Relaxed structures from a DFT study of a Si vacancy near the interface of SiO2 on Si0.75Ge0.25(110) strained to Si

They can include metastable forms and reference structures, such as a clean host or a free molecule. Learned potentials proposed many of the starting structures, and made any amorphous part.

A periodic cell (Ge24H6O73Si127, charge -2), relaxed in r2SCAN:
230
Lattice="10.8886 0 0 0 11.5491 0 -0.1192 0.8476 31.2664" pbc="T T T"
Si 1.487 4.068 0.547
Si 1.504 0.311 0.593
Si 7.984 6.085 0.645
Si 1.469 7.894 0.619
Si 7.94 2.163 0.673
Si 2.847 6.01 0.678
Si 2.743 9.873 0.678
Si 2.888 2.197 0.804
Si 6.697 4.142 0.844
Si 6.73 8.044 0.833
Si 8.091 9.951 0.794
Si 6.64 0.221 0.884
Si 0.023 0.3 2.476
Si 9.518 2.201 2.458
Si 0.027 4.123 2.455
Si 9.518 6.033 2.458
Ge 0.043 7.956 2.551
Si 9.559 9.925 2.602
Si 4.027 6.054 2.7
Si 4.001 9.905 2.669
Si 5.355 0.247 2.795
Si 4.059 2.183 2.794
Ge 5.404 4.132 2.798
Ge 5.409 7.998 2.774
Si 1.26 0.276 4.511
Si 8.183 2.199 4.455
Si 1.308 4.169 4.478
Si 8.226 6.053 4.477
Si 6.812 0.294 4.61
Ge 2.63 2.206 4.644
Si 6.88 4.139 4.627
Si 2.687 6.058 4.594
Si 1.322 7.956 4.593
Si 6.846 7.952 4.644
Ge 2.669 9.911 4.612
Ge 8.21 9.908 4.585
Si 9.528 6.103 6.442
Si -0.003 0.255 6.479
Si 5.492 0.269 6.549
Ge 9.499 2.18 6.46
Ge 0.01 4.163 6.48
Si 5.502 4.158 6.518
Si 4.114 6.058 6.478
Si 0.005 7.997 6.53
Si 5.466 7.987 6.54
Si 4.115 9.913 6.53
Ge 4.111 2.219 6.572
Si 9.543 9.904 6.558
Ge 1.381 0.285 8.438
Si 8.167 2.206 8.447
Si 6.818 4.122 8.44
Ge 2.751 6.072 8.439
Ge 8.163 6.086 8.395
Si 1.379 8.023 8.448
Si 6.833 0.284 8.472
Si 2.748 2.231 8.51
Si 1.382 4.12 8.454
Si 6.786 8.031 8.485
Si 2.78 9.899 8.464
Si 8.188 9.92 8.478
Si 0.033 0.291 10.421
Ge 5.471 0.285 10.436
Si 4.071 2.219 10.433
Si 9.548 2.198 10.361
Si 0.035 4.104 10.375
Ge 5.457 4.157 10.383
Si 4.123 6.121 10.377
Ge 9.606 6.089 10.354
Si 5.475 8.024 10.431
Si 0.066 8.056 10.404
Si 4.076 9.901 10.433
Si 9.562 9.934 10.392
Si 2.728 2.207 12.346
Si 8.191 2.219 12.282
Si 1.38 4.123 12.307
Si 6.864 4.122 12.289
Ge 2.711 6.104 12.283
Ge 8.206 6.094 12.331
Si 6.805 8.023 12.372
Si 1.378 8.073 12.37
Ge 8.26 9.91 12.397
Si 2.767 9.956 12.386
Si 1.369 11.847 12.367
Si 6.852 11.849 12.395
Ge 9.545 2.268 14.23
Si 5.487 4.124 14.155
Si 0.059 4.188 14.242
Ge 4.175 6.118 14.203
Si 9.644 6.126 14.234
Si 4.099 2.221 14.252
Si 4.124 9.915 14.33
Si 5.459 11.866 14.292
Si 0.123 8.01 14.364
Si 5.565 8.059 14.355
Si 9.614 9.936 14.389
Ge 0.129 11.874 14.439
Si 1.501 4.091 16.108
Si 6.768 4.327 16.085
Ge 8.16 6.245 16.063
Si 2.832 2.169 16.236
Ge 8.149 2.336 16.222
Si 8.065 9.89 16.169
Si 6.799 11.882 16.231
Si 3.022 5.86 16.266
Si 2.823 9.886 16.328
Ge 1.546 7.879 16.388
Si 6.603 8.057 16.465
Si 1.5 11.822 16.581
Si 4.921 4.852 17.466
Si 4.28 2.627 18.044
Si 9.567 6.035 17.964
Si 5.405 0.518 18.13
Si 0.268 4.29 18.072
Si 9.405 10.01 18.073
Si 9.581 2.482 18.172
Si 10.769 8.042 18.17
Si 3.251 11.111 18.291
Si 10.747 11.919 18.323
O 8.364 2.96 19.234
O 8.522 5.689 19.222
H 3.403 2.624 19.259
O 1.333 4.5 19.357
O 8.473 10.028 19.454
O 6.27 11.592 19.463
Si 5.283 5.587 19.602
O 0.519 11.701 19.843
O 2.932 10.595 19.863
Si 7.999 4.356 19.971
O 5.754 7.094 20.043
O 6.406 4.547 20.24
O 3.781 5.4 20.203
Si 7.295 10.694 20.315
Si 0.472 7.872 20.412
Si 2.201 5.259 20.493
Si 1.537 10.765 20.686
O 1.584 6.723 20.763
O 0.958 9.298 21.034
H 10.124 7.528 21.145
O 6.561 9.45 21.062
O 8.807 4.248 21.366
Si 5.938 7.996 21.355
O 7.917 11.711 21.43
O 2.162 4.388 21.873
O 4.506 8.248 22.085
O 1.688 11.437 22.149
O 4.768 3.959 22.541
O 6.83 7.167 22.458
O 3.014 2.025 22.729
O 6.522 2.018 22.817
Si 3.197 3.63 22.829
Si 7.596 0.812 22.863
Si 8.796 4.675 22.897
O 9.158 6.252 23.088
Si 1.955 0.957 23.307
Si 6.018 3.424 23.432
O 7.3 4.408 23.499
O 8.95 1.333 23.569
Si 8 7.28 23.572
O 9.916 3.804 23.651
Si 4.36 8.355 23.681
O 8.298 8.881 23.723
O 0.62 1.724 23.794
O 6.935 11.21 23.769
O 3.09 9.255 24.073
Si 10.075 2.296 24.204
O 4.104 6.861 24.278
O 5.704 9.003 24.335
H 0.283 9.57 24.331
O 2.91 4.012 24.388
Si 7.125 9.772 24.439
O 2.55 11.738 24.608
O 5.41 3.295 24.95
O 7.74 6.809 25.118
O 0.721 9.844 25.141
Si 2.298 10.215 25.103
Si 3.987 3.771 25.581
O 9.902 2.39 25.818
Si 3.615 6.65 25.808
O 2.007 6.846 25.914
O 7.516 10.026 25.988
O 10.259 7.055 26.094
O 4.095 5.2 26.349
Si 8.775 6.419 26.306
O 8.976 4.814 26.367
H 6.444 0.737 26.54
O 3.446 2.626 26.573
O 4.338 7.817 26.648
O 2.845 10.014 26.615
Si 0.759 6.996 26.925
Si 9.374 3.37 26.984
Si 6.683 10.936 27.052
Si 4.034 9.229 27.374
O 5.296 10.202 27.353
O 1.419 1.293 27.737
O 8.055 2.749 27.686
O 8.159 7.027 27.667
Si 2.693 2.263 27.942
O 0.781 5.753 27.94
O 0.946 8.285 27.866
O 10.458 3.518 28.183
O 7.481 10.999 28.454
O 9.897 12.063 28.52
O 2.167 3.631 28.641
O 9.65 9.469 28.705
Si 0.758 4.415 28.812
O 3.715 1.463 28.914
O 7.391 4.947 28.949
O 3.783 8.808 28.919
Si 0.576 12.126 28.918
Si 7.414 3.35 29.041
Si 7.436 6.546 29.019
Si 0.325 9.185 29.033
O 5.881 2.873 29.114
O 5.925 7.135 29.091
O 1.111 10.605 29.082
Si 8.94 10.877 29.084
Si 4.765 7.946 29.886
Si 4.779 2.073 29.966
O 0.721 1.34 30.341
O 8.29 2.897 30.335
O 8.335 6.985 30.302
O 0.532 4.772 30.374
O 0.459 8.527 30.501
O 3.825 6.906 30.694
O 8.88 10.973 30.69
O 5.518 0.923 30.82
H 3.559 10.748 30.797
O 3.978 3.083 30.934
O 5.518 8.991 30.858
H 5.631 5.017 30.971

A periodic cell (Ge24H6O73Si127, charge -4), relaxed in r2SCAN:
230
Lattice="10.8886 0 0 0 11.5491 0 -0.1192 0.8476 31.2664" pbc="T T T"
Si 1.452 0.285 0.631
Si 1.447 4.051 0.563
Si 7.927 6.044 0.632
Si 7.882 2.131 0.672
Si 2.814 5.986 0.702
Si 1.436 7.863 0.656
Si 2.693 9.845 0.724
Si 2.84 2.168 0.803
Si 6.669 8.002 0.844
Si 8.028 9.9 0.818
Si 6.586 0.186 0.861
Si 6.637 4.106 0.859
Si 10.864 0.279 2.51
Si 9.46 2.176 2.455
Si 10.872 4.09 2.466
Si 9.461 6.001 2.462
Ge 10.876 7.926 2.575
Si 9.502 9.902 2.62
Si 3.991 6.018 2.727
Si 3.96 9.879 2.705
Si 5.327 0.22 2.802
Si 4.015 2.152 2.792
Ge 5.372 4.093 2.839
Ge 5.365 7.962 2.802
Si 1.225 0.259 4.527
Si 8.163 2.182 4.471
Si 1.283 4.161 4.486
Si 8.194 6.041 4.509
Si 6.786 0.29 4.616
Si 2.66 6.036 4.635
Si 1.292 7.928 4.608
Ge 8.177 9.897 4.619
Ge 2.6 2.187 4.658
Si 6.867 4.127 4.667
Si 6.819 7.939 4.666
Ge 2.631 9.889 4.657
Si -0.012 0.266 6.516
Ge 9.497 2.206 6.49
Ge 0.019 4.18 6.515
Si 4.119 6.081 6.506
Si 9.517 6.108 6.46
Si 5.494 0.287 6.578
Ge 4.114 2.251 6.593
Si 5.51 4.183 6.574
Si -0.001 7.993 6.558
Si 5.464 8.008 6.577
Si 4.116 9.94 6.565
Si 9.545 9.914 6.58
Ge 8.168 6.112 8.43
Ge 1.396 0.335 8.471
Si 6.849 0.325 8.495
Si 8.181 2.246 8.496
Si 2.765 2.277 8.549
Si 1.395 4.162 8.48
Si 6.823 4.154 8.497
Ge 2.775 6.104 8.494
Si 1.393 8.057 8.47
Si 6.801 8.075 8.507
Si 2.789 9.934 8.509
Si 8.203 9.952 8.508
Si 9.568 2.266 10.401
Si 0.072 4.158 10.424
Ge 9.624 6.136 10.396
Si 0.097 8.092 10.436
Si 9.601 9.98 10.409
Ge 5.495 0.336 10.465
Si 0.049 0.351 10.454
Si 4.089 2.267 10.472
Ge 5.488 4.196 10.477
Si 4.15 6.163 10.46
Si 5.507 8.06 10.463
Si 4.11 9.936 10.464
Si 8.237 2.295 12.348
Si 1.429 0.335 12.374
Si 6.883 0.376 12.418
Si 2.769 2.265 12.41
Si 1.417 4.188 12.366
Si 6.869 4.189 12.428
Ge 8.234 6.14 12.393
Ge 2.775 6.15 12.412
Si 1.396 8.101 12.406
Si 6.834 8.08 12.4
Si 2.801 9.977 12.427
Ge 8.267 9.977 12.387
Si 4.157 2.263 14.317
Ge 9.64 2.342 14.292
Si 5.507 4.18 14.346
Si 9.644 6.14 14.318
Si 5.505 11.901 14.326
Si 0.18 4.276 14.355
Ge 4.217 6.204 14.399
Si 0.084 8.056 14.364
Si 5.59 8.134 14.378
Si 9.574 9.938 14.394
Si 4.132 9.985 14.392
Ge 0.094 11.869 14.37
Si 1.73 4.339 16.199
Ge 8.132 6.184 16.158
Si 8.072 9.87 16.213
Si 2.875 2.289 16.279
Ge 8.233 2.251 16.271
Si 6.83 4.194 16.276
Ge 1.478 8.079 16.349
Si 6.813 11.844 16.276
Si 1.47 11.94 16.334
Si 2.852 10.052 16.415
Si 3.095 6.288 16.522
Si 6.606 8.035 16.486
Si 0.314 4.281 17.997
Si 9.591 5.983 17.998
Si 9.808 2.378 18.078
Si 9.459 9.985 18.072
Si 4.234 2.253 18.205
Si 10.76 8.02 18.18
Si 5.414 11.707 18.185
Si 0.004 11.847 18.195
Si 5.574 4.228 18.29
Si 3.976 9.829 18.52
Si 4.523 6.349 18.7
H 3.283 2.275 19.365
O 8.903 2.755 19.415
O 8.723 5.504 19.352
O 1.12 4.443 19.459
O 8.61 10.068 19.5
O 6.441 11.641 19.506
O 6.576 3.963 19.595
O 3.239 6.062 19.703
O 0.695 11.666 19.696
O 5.599 7.046 19.831
O 3.033 10.501 19.795
Si 8.144 4.094 19.902
Si 7.371 10.639 20.342
Si 1.966 5.421 20.426
Si 0.276 7.96 20.464
Si 1.663 10.727 20.588
O 6.588 9.339 20.942
O 1.047 6.62 21.007
O 1.005 9.307 21.021
H 9.832 7.929 21.109
Si 5.884 7.894 21.165
O 8.384 4.067 21.484
O 7.953 11.577 21.546
O 2.441 4.537 21.704
O 4.494 8.176 21.983
O 1.785 11.466 22.033
O 6.801 7.061 22.283
O 4.902 3.929 22.542
O 3.011 2.094 22.609
Si 3.299 3.682 22.726
Si 7.618 0.719 22.95
O 6.548 1.93 22.917
Si 8.712 4.562 22.945
O 9.1 6.139 23.01
Si 2.011 0.977 23.205
Si 7.944 7.199 23.436
Si 6.042 3.332 23.535
O 9.94 3.716 23.549
Si 4.348 8.294 23.576
O 8.262 8.799 23.588
O 8.976 1.237 23.652
O 0.654 1.67 23.756
O 7.326 4.288 23.771
O 6.931 11.132 23.857
O 3.119 9.251 23.968
H 0.357 9.63 24.133
Si 10.113 2.243 24.195
O 4.033 6.824 24.204
O 5.705 8.885 24.248
O 2.913 4.04 24.272
Si 7.124 9.644 24.404
O 2.652 11.753 24.489
O 5.31 3.184 24.991
O 7.714 6.79 25.022
O 0.748 9.918 24.961
Si 2.34 10.237 24.985
Si 3.886 3.746 25.54
Si 3.545 6.632 25.74
O 9.948 2.422 25.804
O 1.937 6.831 25.847
O 7.526 9.81 25.965
O 10.199 7.074 26.09
O 8.958 4.817 26.321
O 4.018 5.182 26.293
Si 8.713 6.42 26.254
O 3.245 2.638 26.508
O 2.823 10.007 26.515
H 6.644 12.16 26.479
O 4.275 7.794 26.579
Si 0.715 6.988 26.895
Si 9.354 3.382 26.965
Si 6.733 10.796 26.999
O 5.266 10.194 27.207
Si 4.004 9.219 27.297
O 8.053 6.998 27.608
O 8.034 2.747 27.654
O 1.326 1.281 27.765
O 0.955 8.274 27.83
Si 2.602 2.254 27.933
O 0.754 5.742 27.903
O 10.406 3.541 28.187
O 7.455 10.804 28.439
O 9.831 11.981 28.542
O 2.11 3.621 28.652
O 9.656 9.382 28.715
O 3.68 1.46 28.842
Si 0.715 4.428 28.818
O 7.315 4.922 28.903
O 3.78 8.832 28.852
Si 0.509 12.085 28.949
Si 7.375 3.326 29.023
Si 7.359 6.521 28.987
Si 0.339 9.138 29.036
O 5.85 2.822 29.084
O 5.85 7.115 29.058
O 1.09 10.575 29.072
Si 8.906 10.765 29.107
Si 4.731 2.036 29.938
Si 4.705 7.945 29.864
O 8.247 2.893 30.32
O 8.258 6.956 30.269
O 0.645 1.285 30.372
O 0.496 4.802 30.369
O 0.49 8.466 30.489
O 3.733 6.928 30.657
O 8.825 10.871 30.703
O 5.458 0.876 30.788
O 5.469 8.963 30.849
H 3.506 10.72 30.838
O 3.916 3.032 30.904
H 5.55 4.99 30.999

A periodic cell (Ge24H6O73Si127, charge -3, net moment 1 μB), relaxed in r2SCAN:
230
Lattice="10.8886 0 0 0 11.5491 0 -0.1192 0.8476 31.2664" pbc="T T T"
Si 1.469 0.303 0.622
Si 1.463 4.07 0.552
Si 7.948 6.07 0.623
Si 1.454 7.882 0.646
Si 7.906 2.15 0.661
Si 2.833 6.005 0.692
Si 2.713 9.866 0.712
Si 2.859 2.189 0.796
Si 6.686 8.024 0.835
Si 8.046 9.924 0.808
Si 6.605 0.208 0.861
Si 6.664 4.128 0.85
Si -0.007 0.298 2.506
Si 9.48 2.196 2.457
Si 0.002 4.113 2.463
Si 9.48 6.022 2.457
Ge 0.007 7.946 2.567
Si 9.521 9.92 2.614
Si 4.009 6.037 2.721
Si 3.978 9.899 2.697
Si 5.341 0.242 2.797
Si 4.032 2.174 2.792
Ge 5.393 4.116 2.828
Ge 5.383 7.984 2.793
Si 1.239 0.276 4.533
Si 8.171 2.198 4.472
Si 1.291 4.172 4.488
Si 8.207 6.054 4.5
Si 6.794 0.3 4.618
Si 2.672 6.052 4.625
Si 1.304 7.947 4.607
Ge 2.646 9.907 4.646
Ge 8.19 9.91 4.61
Ge 2.615 2.205 4.656
Si 6.872 4.139 4.665
Si 6.829 7.952 4.662
Si -0.009 0.271 6.516
Ge 9.495 2.203 6.49
Ge 0.016 4.18 6.51
Si 4.112 6.076 6.512
Si 9.519 6.112 6.463
Si 5.491 0.286 6.574
Ge 4.109 2.244 6.596
Si 5.505 4.179 6.57
Si 0.002 8.001 6.556
Si 5.463 8.005 6.569
Si 4.111 9.933 6.563
Si 9.542 9.916 6.579
Ge 8.165 6.104 8.431
Ge 1.389 0.319 8.475
Si 6.838 0.313 8.497
Si 8.172 2.236 8.491
Si 2.754 2.265 8.548
Si 6.815 4.146 8.502
Si 1.385 4.152 8.487
Ge 2.768 6.095 8.499
Si 1.385 8.044 8.476
Si 6.792 8.058 8.509
Si 2.785 9.922 8.508
Si 8.194 9.943 8.505
Si 9.551 2.248 10.407
Si 0.056 4.143 10.427
Ge 9.606 6.118 10.402
Si 0.082 8.075 10.439
Si 9.582 9.961 10.413
Si 0.031 0.332 10.454
Ge 5.481 0.322 10.467
Si 4.076 2.252 10.477
Ge 5.476 4.182 10.48
Si 4.135 6.145 10.465
Si 5.494 8.043 10.464
Si 4.098 9.92 10.471
Si 6.867 0.355 12.424
Si 2.752 2.245 12.412
Si 8.221 2.276 12.354
Si 1.401 4.166 12.369
Si 6.851 4.168 12.434
Ge 2.759 6.13 12.416
Ge 8.216 6.12 12.399
Si 1.381 8.081 12.411
Si 6.818 8.06 12.406
Si 2.785 9.958 12.43
Ge 8.249 9.957 12.392
Si 1.412 11.863 12.378
Si 4.139 2.24 14.319
Ge 9.623 2.32 14.296
Si 9.627 6.12 14.321
Si 5.487 11.88 14.33
Si 5.487 4.16 14.351
Si 0.162 4.255 14.356
Ge 4.197 6.183 14.405
Si 0.069 8.035 14.369
Si 5.571 8.112 14.382
Si 9.558 9.916 14.398
Si 4.115 9.963 14.396
Ge 0.077 11.848 14.373
Si 1.713 4.319 16.203
Ge 8.115 6.165 16.16
Si 8.056 9.854 16.215
Ge 8.218 2.235 16.275
Si 2.857 2.27 16.279
Si 6.811 4.177 16.282
Si 6.798 11.827 16.277
Si 1.455 11.919 16.334
Ge 1.461 8.057 16.356
Si 2.835 10.03 16.415
Si 3.077 6.267 16.527
Si 6.592 8.018 16.486
Si 0.299 4.266 18.005
Si 9.576 5.967 18
Si 9.795 2.361 18.085
Si 9.445 9.969 18.074
Si 4.215 2.236 18.207
Si 10.743 8.004 18.186
Si 5.401 11.692 18.187
Si -0.01 11.829 18.197
Si 5.555 4.213 18.299
Si 3.964 9.811 18.518
Si 4.51 6.338 18.715
O 8.698 5.488 19.343
H 3.259 2.254 19.362
O 8.883 2.738 19.414
O 1.11 4.431 19.46
O 8.597 10.058 19.499
O 6.429 11.631 19.502
O 6.559 3.944 19.6
O 3.217 6.061 19.704
O 0.692 11.649 19.689
O 5.587 7.037 19.834
O 3.026 10.48 19.79
Si 8.127 4.079 19.905
Si 7.361 10.633 20.345
Si 1.95 5.411 20.434
Si 0.261 7.95 20.473
Si 1.659 10.714 20.589
O 6.575 9.334 20.938
O 1.025 6.605 21.012
O 0.999 9.295 21.021
H 9.815 7.929 21.111
Si 5.876 7.888 21.17
O 8.381 4.062 21.482
O 7.946 11.576 21.542
O 2.437 4.53 21.705
O 4.485 8.173 21.982
O 1.789 11.462 22.026
O 6.795 7.059 22.284
O 4.901 3.932 22.54
O 3.015 2.09 22.607
Si 3.3 3.679 22.727
Si 7.618 0.723 22.946
O 6.551 1.935 22.908
Si 8.713 4.564 22.941
O 9.098 6.143 23
Si 2.013 0.974 23.199
Si 7.944 7.202 23.432
Si 6.046 3.336 23.53
O 9.943 3.721 23.543
O 8.978 1.241 23.645
Si 4.345 8.296 23.576
O 8.258 8.803 23.579
O 0.656 1.669 23.746
O 7.329 4.293 23.769
O 6.931 11.139 23.855
O 3.11 9.245 23.97
Si 10.117 2.246 24.186
O 4.042 6.825 24.208
O 5.701 8.895 24.243
H 0.342 9.629 24.16
O 2.917 4.038 24.275
Si 7.122 9.649 24.398
O 2.65 11.749 24.485
O 5.318 3.187 24.989
O 7.724 6.797 25.02
O 0.747 9.918 24.982
Si 2.338 10.236 24.987
Si 3.897 3.751 25.538
Si 3.559 6.636 25.744
O 9.958 2.427 25.797
O 1.952 6.839 25.855
O 7.526 9.813 25.96
O 10.214 7.088 26.087
Si 8.729 6.431 26.246
O 8.975 4.828 26.319
O 4.029 5.185 26.295
O 3.262 2.645 26.515
O 2.833 10.011 26.516
H 6.649 12.169 26.471
O 4.29 7.798 26.585
Si 0.727 7.002 26.895
Si 9.37 3.391 26.955
Si 6.739 10.806 26.991
O 5.275 10.204 27.218
Si 4.015 9.226 27.294
O 8.073 7.011 27.604
O 8.048 2.761 27.65
O 1.342 1.295 27.771
O 0.966 8.287 27.834
Si 2.616 2.27 27.936
O 0.759 5.76 27.911
O 10.42 3.548 28.183
O 7.466 10.821 28.433
O 9.844 12 28.54
O 2.122 3.635 28.66
O 9.667 9.398 28.718
Si 0.724 4.44 28.814
O 3.691 1.48 28.856
O 7.343 4.939 28.919
O 3.79 8.841 28.853
Si 0.52 12.101 28.948
Si 7.396 3.342 29.017
Si 7.384 6.539 28.982
Si 0.349 9.155 29.034
O 5.869 2.846 29.088
O 5.874 7.13 29.064
O 1.1 10.592 29.085
Si 8.916 10.783 29.096
Si 4.749 2.06 29.937
Si 4.725 7.962 29.857
O 8.267 2.902 30.317
O 8.282 6.98 30.267
O 0.653 1.304 30.374
O 0.504 4.81 30.371
O 0.499 8.485 30.492
O 3.761 6.942 30.662
O 8.836 10.896 30.696
O 5.478 0.903 30.794
O 5.484 8.985 30.846
H 3.528 10.741 30.829
O 3.943 3.059 30.912
H 5.572 5.01 30.996

A periodic cell (Ge24H6O73Si127, charge -2), relaxed in r2SCAN:
230
Lattice="10.8886 0 0 0 11.5491 0 -0.1192 0.8476 31.2664" pbc="T T T"
Si 1.481 4.075 0.54
Si 1.49 0.319 0.617
Si 7.93 2.159 0.638
Si 7.96 6.087 0.643
Si 1.473 7.895 0.635
Si 2.848 6.015 0.686
Si 2.73 9.882 0.705
Si 6.617 0.217 0.829
Si 2.888 2.201 0.782
Si 6.684 4.136 0.842
Si 6.7 8.041 0.841
Si 8.071 9.939 0.8
Si 0.002 0.306 2.502
Si 9.491 2.204 2.461
Si 0.013 4.123 2.457
Si 9.495 6.032 2.465
Ge 0.018 7.96 2.552
Si 9.531 9.931 2.62
Si 4.023 6.044 2.716
Si 3.989 9.912 2.696
Si 5.357 0.249 2.776
Si 4.052 2.183 2.786
Ge 5.409 4.126 2.817
Ge 5.39 7.998 2.791
Si 1.242 0.281 4.541
Si 8.169 2.201 4.478
Si 1.289 4.166 4.489
Si 8.21 6.054 4.498
Si 6.791 0.297 4.618
Ge 2.624 2.208 4.649
Si 2.673 6.054 4.613
Si 1.304 7.954 4.601
Ge 2.651 9.913 4.64
Ge 8.191 9.911 4.608
Si 6.864 4.139 4.665
Si 6.827 7.953 4.665
Si -0.023 0.261 6.515
Ge 9.476 2.184 6.495
Ge -0.006 4.163 6.5
Si 4.088 6.057 6.519
Si 9.508 6.102 6.47
Si -0.01 7.993 6.548
Si 5.473 0.272 6.568
Ge 4.089 2.223 6.598
Si 5.485 4.161 6.567
Si 5.446 7.985 6.566
Si 4.093 9.914 6.567
Si 9.526 9.904 6.583
Ge 8.146 6.083 8.434
Ge 1.361 0.289 8.479
Si 6.809 0.285 8.502
Si 2.723 2.24 8.543
Si 8.143 2.212 8.491
Si 1.354 4.126 8.486
Si 6.791 4.126 8.507
Ge 2.739 6.069 8.501
Si 1.357 8.015 8.478
Si 6.764 8.026 8.515
Si 2.758 9.896 8.51
Si 8.167 9.918 8.502
Si 9.512 2.217 10.422
Si 0.019 4.112 10.419
Ge 9.568 6.085 10.414
Si 0.045 8.044 10.435
Si 9.54 9.928 10.418
Si -0.007 0.3 10.454
Ge 5.439 0.292 10.469
Si 4.044 2.227 10.475
Ge 5.442 4.155 10.479
Si 4.095 6.113 10.469
Si 5.455 8.012 10.468
Si 4.06 9.891 10.479
Si 2.724 2.219 12.41
Si 8.166 2.235 12.366
Si 1.362 4.131 12.356
Si 6.802 4.13 12.44
Ge 2.727 6.096 12.426
Ge 8.158 6.083 12.398
Si 1.346 8.044 12.405
Si 6.764 8.022 12.42
Si 2.743 9.931 12.438
Ge 8.196 9.922 12.391
Si 1.379 11.845 12.376
Si 6.816 11.865 12.433
Si 4.107 2.214 14.325
Ge 9.536 2.283 14.329
Si 0.082 4.202 14.315
Si 9.563 6.079 14.316
Si -0.003 7.995 14.334
Si 5.445 4.142 14.364
Ge 4.134 6.149 14.444
Si 5.541 8.068 14.417
Si 4.092 9.926 14.399
Si 9.534 9.901 14.373
Ge 0.031 11.835 14.358
Si 5.455 11.856 14.36
Si 1.615 4.237 16.125
Ge 8.091 6.151 16.186
Si 8.077 9.864 16.204
Si 2.814 2.221 16.277
Si 6.721 4.202 16.328
Ge 1.372 7.926 16.305
Si 2.679 9.925 16.326
Si 6.791 11.812 16.308
Si 1.399 11.891 16.326
Ge 8.168 2.274 16.353
Si 6.62 8.045 16.499
Si 2.971 6.129 16.551
Si 0.344 4.318 18.024
Si 9.569 5.98 18.031
Si 9.454 9.984 18.082
Si 4.168 2.202 18.218
Si 9.787 2.425 18.168
Si 10.733 8.017 18.183
Si 5.39 11.612 18.228
Si -0.035 11.871 18.221
Si 5.418 4.307 18.342
Si 3.8 9.759 18.403
O 3.97 8.16 18.723
Si 4.256 6.482 18.952
H 3.186 2.151 19.35
O 1.377 4.589 19.309
O 8.668 5.52 19.358
O 8.853 2.788 19.487
O 8.6 10.038 19.5
O 6.505 3.98 19.561
O 6.367 11.51 19.562
O 2.976 10.367 19.715
O 0.745 11.724 19.678
Si 8.056 4.131 19.929
O 5.516 6.796 20.102
Si 2.374 5.562 20.183
Si 0.424 7.942 20.437
Si 7.361 10.541 20.378
Si 1.661 10.742 20.575
O 1.492 6.778 20.832
O 6.619 9.199 20.913
O 0.908 9.386 21.028
H 10.048 7.65 21.146
Si 5.875 7.804 21.288
O 8.245 4.167 21.516
O 2.782 4.646 21.494
O 7.929 11.489 21.572
O 1.927 11.505 21.978
O 4.506 8.258 22.056
O 6.773 7.029 22.441
O 3.083 2.177 22.518
O 5.074 3.936 22.541
Si 3.458 3.756 22.621
Si 7.692 0.69 22.97
O 6.635 1.906 22.952
Si 8.736 4.567 22.965
Si 2.125 1.04 23.146
O 9.121 6.144 23.081
O 10.012 3.703 23.428
Si 7.964 7.194 23.523
O 9.096 1.208 23.577
Si 6.141 3.306 23.583
Si 4.363 8.361 23.646
O 8.281 8.794 23.646
O 0.754 1.697 23.711
O 7.439 4.223 23.899
O 3.108 9.283 24.034
O 7.037 11.153 23.951
Si 10.198 2.253 24.123
O 3.014 4.121 24.161
O 4.074 6.876 24.24
H 0.36 9.819 24.223
O 5.711 8.965 24.326
O 2.775 11.826 24.437
Si 7.166 9.654 24.479
O 5.34 3.169 25.004
O 0.789 10.111 25.031
Si 2.394 10.35 25.011
O 7.723 6.803 25.101
Si 3.911 3.785 25.475
O 9.995 2.468 25.733
Si 3.568 6.655 25.758
O 1.956 6.824 25.858
O 7.57 9.802 26.044
O 10.235 7.145 26.106
O 9.047 4.865 26.341
O 4.047 5.196 26.277
Si 8.769 6.459 26.292
O 3.201 2.697 26.431
O 2.892 10.12 26.544
H 6.67 12.164 26.518
O 4.257 7.826 26.625
Si 9.423 3.405 26.922
Si 0.75 7.032 26.904
Si 6.772 10.807 27.051
Si 4.022 9.263 27.325
O 5.32 10.19 27.298
O 8.097 2.788 27.631
O 8.129 7.041 27.654
O 1.369 1.325 27.765
O 1.026 8.331 27.819
Si 2.636 2.318 27.883
O 0.747 5.812 27.951
O 10.476 3.541 28.153
O 7.497 10.85 28.496
O 2.161 3.678 28.637
O 9.876 12.028 28.556
O 9.713 9.425 28.713
O 3.74 1.54 28.785
Si 0.749 4.458 28.801
O 7.393 4.961 28.943
O 3.788 8.863 28.885
Si 0.557 12.134 28.944
Si 7.449 3.362 28.999
Si 7.414 6.561 29.008
Si 0.398 9.187 29.02
O 5.919 2.878 29.086
O 5.9 7.146 29.083
O 1.139 10.627 29.098
Si 8.963 10.803 29.115
Si 4.777 2.091 29.897
Si 4.742 7.978 29.862
O 8.31 2.909 30.308
O 8.304 7.005 30.3
O 0.69 1.34 30.373
O 0.52 4.794 30.37
O 0.54 8.502 30.476
O 3.787 6.948 30.672
O 8.906 10.896 30.722
O 5.492 0.928 30.765
H 3.553 10.762 30.83
O 3.958 3.067 30.891
O 5.498 8.999 30.859
H 5.591 5.026 30.991
